{"formula": "Cr2Ni3Ir3", "sg": "Fmmm", "xc": "r²SCAN", "total magnetic moment per atom [Bohr magnetons per atom]": 0.35}
{"formula": "tetragonal Pb4SnSe3Te2", "sg": "#107", "case": "+1% biaxial strain in the (001) plane", "xc": "PBEsol", "energy difference ΔE with respect to the unstrained lattice [meV/atom]": 2.427, "direction-averaged in-plane stress σip (positive for tension) [GPa]": 1.286}
{"formula": "In4Ga2Se5S", "sg": "P3m1", "case": "+1.2% uniaxial strain along [1-100]", "xc": "HSE06+D3", "cell volume per atom [Å³/atom]": 27.8}
{"formula": "C54 TiGe2", "sg": "Fddd", "case": "-0.5% biaxial strain in the (010) plane", "measured": "unstrained TiGe2 (Fddd): band gap 0 eV (metallic, no gap)", "xc": "r²SCAN", "computed electronic band gap [eV]": 0.00}
{"formula": "cubic Y3Al5O12", "sg": "#230", "case": "on the lattice of Y3Fe5O12", "measured": "unstrained Y3Al5O12 (Ia-3d): band gap 6.5 eV", "xc": "HSE06", "computed electronic band gap [eV]": 6.11}
{"formula": "rhombohedral KIn2TiCl6", "sg": "#146", "case": "-3% uniaxial strain along [1-100]", "xc": "PBEsol", "lattice parameter c [Å]": 18.12, "calculated density [g/cm3]": 3.056, "avg. NN distance rNN [Å]": 2.586, "minimum distance from In to its nearest neighbors [Å]": 3.017, "distance from In to its farthest first-shell neighbor [Å]": 3.375}
{"formula": "monoclinic FeSbTe", "sg": "#14", "xc": "revPBE0", "computed Eg^dir [eV]": 1.684}
{"formula": "orthorhombic GeSi5", "sg": "#21", "case": "+1.5% biaxial strain in the (001) plane", "xc": "PBEsol", "remark": "doubtful: the gap is so narrow that the bands may be inverted", "hole effective mass mh* harmonically averaged over directions [m₀]": 0.222}
{"formula": "cubic Ru3GaC", "sg": "#221", "case": "on the lattice of Co3GaC", "xc": "PBEsol", "ν (Hill average)": 0.324, "aggregate compressional wave velocity VP [km/s]": 9.193, "transverse sound velocity vt of the polycrystalline aggregate [km/s]": 4.693, "elastic-constant Debye temperature TD [K]": 726.2}
{"formula": "rhombohedral Pb2CaB6O12", "sg": "#148", "xc": "r²SCANh", "strong-absorption edge at α = 10 × 10⁴ cm⁻¹ [eV]": 6.398, "reflectance at 589 nm [%]": 7.849, "n(589 nm)": 1.778, "extinction coefficient k at 589 nm": 0.000, "n(193 nm)": 2.473, "extinction coefficient k at 193 nm": 0.164}
{"formula": "cubic FrKGaAgCl6", "sg": "#216", "xc": "PBEsol", "remark": "doubtful", "direction-averaged optical dielectric constant": 4.135, "isotropically averaged refractive index n(λ → ∞)": 2.034}
{"formula": "monoclinic LaYRe2CSi2", "sg": "#8", "xc": "r²SCAN", "calculated density [g/cm3]": 8.735, "avg. NN distance rNN [Å]": 2.303, "a-axis length [Å]": 11.15, "unit cell dimension b [Å]": 4.074, "lattice parameter c [Å]": 7.142, "β (conventional cell) [°]": 128.5}
{"formula": "tetragonal CaUSi4", "sg": "#119", "xc": "r²SCAN", "remark": "doubtful: it includes the strain energy of another functional's geometry", "energy relative to the Pmma ordering [meV/atom]": -3.640}
{"formula": "monoclinic Y6SiGe5", "sg": "#5", "xc": "PBEsol", "computed electronic band gap [eV]": 0.00}
{"formula": "tetragonal YbScRh2Te2", "sg": "#115", "xc": "PET-OMat-S (machine-learned potential)", "cell volume per atom [Å³/atom]": 21.7}
{"formula": "SiGe7", "sg": "P-4m2", "xc": "PET-OMat-S (machine-learned potential)", "modulus of rigidity (Hill average) [GPa]": 44.90, "Young's modulus (Voigt–Reuss–Hill average) [GPa]": 107.3, "C11 [GPa]": 125.8, "C12 [GPa]": 13.86, "C13 [GPa]": 36.65, "C33 [GPa]": 101.8}